[r2SCAN+rVV10 shifted to the HSE06 gap] Sc4Y2Te9 (No. 165): n_o(589 nm) = 4.28, n_c(589 nm) = 4.07